rhombohedral Na4Pt3O8 in R-3m by the RPA on the volume (on PBEsol's orbitals) -> V0 (RPA) 12.69 Å³ per atom
monoclinic KY(CO3)2 in C2/c by r²SCAN -> ρ_calc 3.17 g/cc, formation energy with respect to competing phases -46 meV/atom, E_coh 6.05 eV/atom
TlAsO2 in Pbcm by r²SCAN -> formation energy from the elements -1.12 eV/atom
hexagonal CoZn3 in P6_3/mmc, (0001) face by r²SCAN -> surface formation energy 1.09 J m⁻²